Simulation summary

a 5-atom Au cluster on hydroxylated monoclinic HfO2(-111), with 2.3 terminal OH and 2.3 bridging OH per nm² (most stable 3D or vertical isomer) was studied in r²SCAN+rVV10, where its shortest Au-Au distance in the cluster equals 2.56 Å, its minimum distance to surface O atoms equals 2.15 Å, its cluster net charge from Bader analysis equals -0.23 e, its net spin magnetisation of the cluster by Hirshfeld partitioning equals 0.7 Bohr magnetons and its cluster/support interaction energy with the isolated cluster kept at its adsorbed geometry (positive for attraction) equals 4.14 eV.